First-principles data

[RPBE on rescaled PBEsol geometries] Ni (No. 225), free-standing [110] nanowire (d = 0.99 nm), 18 atoms/cell: max. site magnetic moment = 0.77 Bohr magnetons, minimum atomic magnetic moment m_min (negative when opposite to the largest moment) = 0.70 Bohr magnetons, summed site magnetic moments Σm_i per 18-atom cell = 13.08 Bohr magnetons
[r²SCAN+rVV10] Al2SiO5 in the amorphous state, one Kr atom, at one cell's bottleneck, in a ring of 4 Al, 2 Si and 6 O atoms, centred 1.93 Å from the nearest atom of the undisturbed glass, closest contact Kr to O 2.62 Å, at the transition state (remark: a learned potential made the glass; bonds of the glass change; one of the path's saddles is unconfirmed, so the barrier may be too low): highest harmonic vibrational wavenumber of the guest in the rigid glass = 210 cm^-1, 2nd highest harmonic normal-mode frequency of the gas species with the glass network fixed = 180 cm^-1
[r²SCAN-D4//ωB97X-D3(BJ)] gaseous CoH(cod)⁺, doublet, rearranged, cation of: (1,5-cyclooctadiene)hydridocobalt (remark: a ground state's spin is unsure): Eel(quartet) − Eel(doublet) = 0.36 eV
[B3LYP-D4/C-PCM] Si–Si bond oxidation by ClO⁻ in water at a SiHF-Si edge site of the H-capped Si10 cage cluster modeling Si(100), 3 more waters included explicitly, 1 mol dm⁻³ etchant, oxidation proceeds stepwise (remark: this method missed its lab check; only the oxidant's O transfer was searched, and its Cl transfer may be much faster): Gibbs free energy increase at 25 °C between the two points that define the ωB97M-V barrier = 45.2 kJ/mol
[DFT-r2SCAN] a-InGaZnO (In:Ga:Zn = 1:3:6), 12 non-hydroxyl O atoms (those within 4 Å of the defect) at interstitial H (charge +1; as a hydroxyl; nearest metals Zn at 2.3 Å, Zn at 2.4 Å, Zn at 2.5 Å, Zn at 2.6 Å and In at 2.8 Å) (remark: not checked against measurements; a learned potential made the glass; includes a lasting rearrangement of the glass; without the cell's charged background, about 0.2 eV higher per unit of positive charge): mean O 1s ΔBE (initial state, same atoms, defective minus defect-free) = -0.04 eV
[r²SCAN-D4/SMD//B3LYP-D4] aqueous cleavage of the In-O bond of In(OH)2(H2O)-OSn(OH)3 (a cluster model of an oxide of In, Ga, Zn or Sn, such as IGZO or ITO) by F⁻, 3 additional explicit water molecules, 1 M etchant, pathway in which the metal first binds the incoming group (remark: this method missed its lab check; the metal has fewer neighbors than in many solids, so may react far more easily than its film; the metal may hold too few waters; ωB97M-V's barriers on metals are below measured ones; forms with a further bridge, which can be much lower, were left out): activation free energy at 25 °C (largest rise from the reactants or any earlier minimum) = 38.5 kJ/mol, base-10 logarithm of the per-bond Eyring rate in s⁻¹ at 25 °C and an etchant concentration of 1 mol L⁻¹ = 6.1
[DFT-r2SCAN] a-InGaZnO (In:Ga:Zn = 1:4:1), O atom (bonded to 1 In and 2 Ga; 2.99 Å from the defect) at an O vacancy (charge 0; the missing O was bonded to 1 Ga and 2 Zn; nearest metals Zn at 1.5 Å, Ga at 1.7 Å, Zn at 1.9 Å, Ga at 3.2 Å and In at 3.6 Å) (remark: such values missed their lab check; a learned potential made the glass; includes a lasting rearrangement of the glass; the sign means little, as η is near 1): C_Q (e²qQ/h) of ¹⁷O = -4.99 MHz, quadrupolar asymmetry parameter ηQ = 0.95
[DFT-r2SCAN] zinc-blende GaAs, Mg–S complex (Mg_Ga–S_As), charge 0, C3v symmetry, local vibrational mode: the 2nd highest of 2, 2-fold degenerate: harmonic vibrational frequency = 324 cm^-1, harmonic mode frequency ω (64-site supercell, Brillouin zone sampled at one point) = 329 cm^-1, harmonic vibrational wavenumber after ²⁴Mg → ²⁶Mg substitution of the defect Mg atom = 315 cm^-1
[r²SCAN+rVV10] clean Si(001)-2×1, band of the twist of BH2 bonded to C and Si (one mode per cell) at the reacting site after the step BH3(g) → BH2* + H* (at the two atoms of one dimer (bare Si and bare C)), 2.4 nm² cell (remark: the product may have lower forms): harmonic frequency = 436 cm^-1
[DFT-r2SCAN] cubic Y2O3 (Ia-3), Ge on Y's site next to Ge on Y's site, charge 0, on the Y site with 6 O at 2.25 to 2.33 Å and the Y site with 6 O at 2.28 Å (remark: such values missed their lab check): initial-state O 1s ΔBE referenced to the defect-free host (1 atom, distance to defect center 1.6 Å, algebraic minimum over 2 nonequivalent sites at that distance) = 0.13 eV, initial-state O 1s core-level binding energy shift relative to the pristine crystal for an atom 1.6 Å from the defect center (higher value of 2 inequivalent site types at that distance) = 0.49 eV, O 1s initial-state CLS (binding-energy scale, perfect-crystal reference) of one atom at a distance of 2.5 Å from the defect centre = 1.06 eV, O 1s initial-state CLS (binding-energy scale, perfect-crystal reference) of one atom at a distance of 2.7 Å from the defect centre = 1.10 eV, O 1s initial-state CLS (binding-energy scale, perfect-crystal reference) of one atom at a distance of 3.0 Å from the defect centre = 0.27 eV, O 1s initial-state CLS (binding-energy scale, perfect-crystal reference) of one atom at a distance of 3.2 Å from the defect centre = -0.68 eV
[DD-PBE0 on HSE06 geometries] corundum (Al2O3), C–Zn complex (C_Al–Zn_Al), charge -1, spin 1/2, about C1 symmetry, nucleus: Al with 6 O at 1.75 to 2.12 Å, 3.09 Å from the atom with the most spin (remark: the sign means little, as η is near 1): ²⁷Al nuclear quadrupole coupling constant (NQCC) = -7.87 MHz
[PBEsol on r²SCAN geometries] niobium nitride (Nb4N3) (No. 139), interstitial Ti atom (remark: not checked against measurements): dissolution energy of Ti, referenced to bulk Ti = 5.43 eV
[DFT-HSE06] N_O near the Al2O3/Al0.25Ga0.75N(0001) interface, in a-Al2O3, 1.0 Å from interface 1 with the Ga face (0001) of Al0.25Ga0.75N, bonded to 2 Al and 1 Ga (remark: one site in one model; includes a wider rearrangement of the stack; not converged with the cell's size; this method missed its lab check; includes rebonding): ΔQ = (Σ mi ΔR_i²)^½ between charge states +2 and 0 = 15.5 amu^½ Å
[optB88-vdW//rev-vdW-DF2] the reaction cyclo[C(CH3)(SiH2)CHCHCHCH]* → cyclo[C(CH3)(SiH)CHCHCHCH]* + H* on Sc/Si-terminated ScSi(010) (axes c < a < b) (remark: not checked against measurements): reaction energy for separately adsorbed reactants and products = -0.07 eV
[PW6B95-D3(BJ)//ωB97X-D3(BJ)] reaction of Al(C2H5)2(NH2) with NH3 to form Al(C2H5)(NH2)2 and C2H6 in the gas phase: molar reaction enthalpy ΔrH at T = 298 K = -99.0 kJ/mol
[HSE06 on r²SCAN geometries] a-InGaZnO (In:Ga:Zn = 3:1:1), Ga atom (bonded to 4 O; 3.98 Å from the defect) at an O vacancy (charge +2; the missing O was bonded to 4 In; nearest metals In at 2.2 Å, In at 2.6 Å, In at 2.7 Å, In at 3.1 Å and In at 3.6 Å) (remark: such values missed their lab check; a learned potential made the glass): ⁷¹Ga QCC (C_Q) = -24.2 MHz